DFT results

| Crystal | Symmetry | Functional | Energy of formation [eV per atom] |
|---|---|---|---|
| monoclinic CdHg$_3$Te$_2$Se$_2$ | C2 | PET-OMat-S (machine-learned potential) | -0.26 |